Calculated properties

Formula & System & Functional & Remark & Hirshfeld moment of Cr [μB] & Net spin moment [μB] \\
\hline
one Cr atom on free-standing pristine graphene sheet under 6% biaxial tension & as adsorbed & r²SCAN+rVV10 & the spin state depends on the k-mesh & 4.85 & 4.97 \\
one Cr atom on free-standing pristine monolayer 1T-ZrS2 & at the transition state for passing through & r²SCAN+rVV10 & the spin state depends on the k-mesh & 2.76 & 2 \\